Calculated properties

compound, space group, system, functional, remark, result
orthorhombic Ag2HgGeTe2Se2, Fmm2, -, r2SCAN + spin-orbit coupling, "The undoped crystal's own electrons and holes change the coefficient by 10 μV/K or more up to 10¹⁹ per cm³ at 300 K, up to 10²⁰ at 600 K and up to 10²⁰ at 900 K, and the second set's often at heavier doping and lower temperature too. Those values, of which some even have their sign reversed, hang on the overlap, and on giving electrons and holes the same relaxation time. r2SCAN can close a real gap. HSE06 gives these bands a gap of 0.20 eV", thermoelectric power of the undoped crystal parallel to the a axis at 300 K 20 uV/K; thermoelectric power of the undoped crystal parallel to the a axis at 600 K 29 uV/K; thermoelectric power of the undoped crystal parallel to the a axis at 900 K 26 uV/K; intrinsic Seebeck coefficient along the b axis at 300 K -110 uV/K; intrinsic Seebeck coefficient along the b axis at 600 K -138 uV/K; intrinsic Seebeck coefficient along the b axis at 900 K -148 uV/K
monoclinic V2O5 (vanadium pentoxide), C2/m, positive charge carriers (holes), HSE06 + spin-orbit coupling, -, 600 K Seebeck coefficient when doped to 1e+18 carriers per cubic centimeter 816 uV/K; 600 K Seebeck coefficient when doped to 1e+19 carriers per cubic centimeter 618 uV/K; 600 K Seebeck coefficient when doped to 1e+20 carriers per cubic centimeter 420 uV/K; 600 K Seebeck coefficient when doped to 1e+21 carriers per cubic centimeter 223 uV/K
double perovskite Ca2InNbO6, -, -, HSE06, -, electronic dielectric constant 4.13; n 2.03; birefringence 0.022; reflectance in the transparent region below the gap 0.116; αel 15.2 Å³ per formula unit
trigonal LiYCu2P2, P-3m1, -, r2SCAN, -, highest phonon energy ħω_max 49 meV
hexagonal InNbS2, P-6m2, -, r2SCAN, -, relative increase in electrical resistivity with temperature at 300 K 0.36 % per K; 77 K resistivity 14 micro-ohm cm; 8 nm wire resistivity at 300 K along the best of three axes 83 micro-ohm cm; current-weighted carrier mean free path ℓ (300 K) 5.4 nm; Drude momentum relaxation time at 300 K 7.0 fs; electronic thermal conductivity κe at 300 K estimated using the Wiedemann-Franz law 10 W m-1 K-1
orthorhombic Eu2TiO5, -, at a temperature of 300 K, r2SCAN, -, cubic-to-harmonic force ratio in percent at classical thermal displacements 15; Γ_4ph as a percentage of Γ_total for heat-carrying phonons 4; percentage contribution of tunneling to thermal conductivity 8
monoclinic CaZnGe2O6, C2/c, at a temperature of 600 K, r2SCAN, -, median phonon mean free path for heat conduction 21 nm; median group velocity vg of the heat carriers 3.0 km s⁻¹; τ_median of heat-conducting phonons 6.6 ps
orthorhombic Al2TiO5 (aluminum titanate), Cmc21, -, r2SCAN, -, powder SHG coefficient 2.18 pm/V; largest nonlinear optical coefficient d with fundamental and second harmonic polarised in the same direction 3.71 pm/V; Miller δ 0.094 pm/V
trigonal ZnGaAlF6, P312, -, r2SCAN, signs depend on the cell's orientation, second-order NLO tensor element d22 0.23 pm/V
LaFeN2, P3121, at 600 K, r2SCAN, -, κph 3.8 W m-1 K-1; κ_lat without phonon-isotope scattering 3.8 W m-1 K-1; κ_lat (grain size 100 nm) 2.5 W m-1 K-1; lattice thermal diffusivity (D_lat) 1.4 mm²/s; heat capacity at constant volume (Cv) 2.64 MJ/(m³ K); specific-heat-weighted anharmonic phonon linewidth in percent of frequency 3.0
orthorhombic NbVP, Pnma, -, r2SCAN, -, superconducting Tc (mu* = 0.10) 5.0 K; superconducting Tc (mu* = 0.16) 2.0 K
ZrGe2O6, C2/c, electrons, HSE06 + spin-orbit coupling, -, maximum power factor divided by relaxation time at 300 K 6.5 ×10¹⁰ W/(m K² s); maximum power factor divided by relaxation time at 600 K 18 ×10¹⁰ W/(m K² s); maximum power factor divided by relaxation time at 900 K 26 ×10¹⁰ W/(m K² s)
monoclinic AgCdInS3, Cm, -, r2SCAN+rVV10, -, cv at 298 K 0.321 J g⁻¹ K⁻¹
ZnAlAsS, R3m, -, r2SCAN + spin-orbit coupling, -, S_undoped(900 K) -502 uV/K
hexagonal Sr5P3F, P63/mcm, -, r2SCAN+rVV10, has imaginary modes, "maximum imaginary frequency in the phonon spectrum (given as negative) -20 cm-1; maximum phonon wavenumber 311 cm-1; ωLO,max at Γ 311 cm-1"
CoMnSe2, P-4m2, at 300 K, r2SCAN+rVV10, -, v_median of heat carriers along the axis of largest κ 1.5 km s⁻¹; median lifetime of phonons carrying heat along the best-conducting direction 13 ps
orthorhombic Ca3TaN3, Cmcm, at a temperature of 600 K, r2SCAN, -, cutoff frequency for 50% of the phonon heat transport 59 cm-1; cutoff frequency for 90% of the phonon heat transport 223 cm-1
orthorhombic LiInSe2 (lithium indium diselenide), Pna21, -, r2SCAN+rVV10, -, cv at 298 K 0.329 J g⁻¹ K⁻¹
hexagonal Ca3SiO5 (tricalcium silicate), P63mc, -, r2SCAN, -, frequency of the most intense Raman mode 809 cm-1; percent area of the most intense Raman band 31; Raman scattering efficiency S of the strongest mode 19 ×10⁻⁹ per cm per sr; Raman scattering efficiency dS/dΩ summed over all modes 61 ×10⁻⁹ per cm per sr; directionally averaged high-frequency permittivity 3.01
orthorhombic Sr3BiP, Pnma, -, r2SCAN+rVV10, -, average phonon frequency of the Sr atoms 101 cm-1; average phonon frequency of the Bi atoms 59 cm-1; average phonon frequency of the P atoms 225 cm-1
6R-PbI2, R-3m, -, r2SCAN+rVV10, -, per-axis rms displacement of Pb atoms from equilibrium at 0 K 0.045 angstrom; per-axis rms displacement of I atoms from equilibrium at 0 K 0.050 angstrom
monoclinic Zr2TiS6, C2/m, -, r2SCAN+rVV10, -, avg. on-site spring constant k of Zr 178 N/m; avg. on-site spring constant k of Ti 128 N/m; avg. on-site spring constant k of S 129 N/m
trigonal CaBr2·6H2O, P321, -, r2SCAN and r2SCAN+rVV10, signs depend on the cell's orientation, linear electrooptic coefficient r41 (ionic term) 0.79 pm/V; linear electrooptic coefficient r11 (ionic term) -0.46 pm/V
BiGaAlSe4, P4/nnc, at 300 K, r2SCAN+rVV10, -, 50% thermal conductivity accumulation frequency at 100 nm grain size 40 cm-1; 90% thermal conductivity accumulation frequency at 100 nm grain size 158 cm-1
monoclinic Be2Ge2AsP3, C2, -, r2SCAN, -, maximum longitudinal piezoelectric modulus e 0.18 C m⁻²; largest longitudinal piezoelectric charge coefficient 1.1 pC/N; highest shear-mode piezoelectric charge coefficient 1.8 pC/N; magnitude of the hydrostatic piezoelectric coefficient dh 0.4 pC/N; piezoelectric voltage constant g33 maximized over crystal orientation 11.0 mV m/N; largest squared electromechanical coupling coefficient for thickness vibration 0.2 %
sylvanite (AgAuTe4), -, positive charge carriers (holes), HSE06 + spin-orbit coupling, -, 600 K Seebeck coefficient when doped to 1e+18 carriers per cubic centimeter -6 uV/K; 600 K Seebeck coefficient when doped to 1e+19 carriers per cubic centimeter 89 uV/K; 600 K Seebeck coefficient when doped to 1e+20 carriers per cubic centimeter 169 uV/K; 600 K Seebeck coefficient when doped to 1e+21 carriers per cubic centimeter 74 uV/K
CuMoO4-III, P-1, at 600 K, r2SCAN, -, a-axis phonon thermal conductivity κph 2.7 W m-1 K-1; lattice thermal conductivity along the b axis 3.9 W m-1 K-1; LTC along the c-axis 2.5 W m-1 K-1
In(NH3)(NH2)F2, P21/c, -, HSE06, -, electronic dielectric constant 2.53; n 1.59; birefringence 0.046; reflectance in the transparent region below the gap 0.052; αel 7.07 Å³ per formula unit
tetragonal Mg2TeS, I-42d, -, r2SCAN+rVV10, -, shortest Mg–S bond length 2.47 angstrom; shortest Mg–Te bond length 2.77 angstrom
HgAs2O6, P-31m, at 300 K, r2SCAN, -, median speed of heat-carrying phonons along the lowest-κ direction 1.9 km s⁻¹; median lifetime of heat-carrying phonons along the direction of lowest thermal conductivity 11 ps
K4Y3SbSe8, R-3m, at 600 K, r2SCAN+rVV10, -, cutoff frequency for 50% of the phonon heat transport 52 cm-1; cutoff frequency for 90% of the phonon heat transport 131 cm-1
trigonal YH2Br, P-3m1, at a temperature of 600 K, r2SCAN+rVV10, -, median speed of heat-carrying phonons along the lowest-κ direction 2.3 km s⁻¹; median lifetime of heat-carrying phonons along the direction of lowest thermal conductivity 41 ps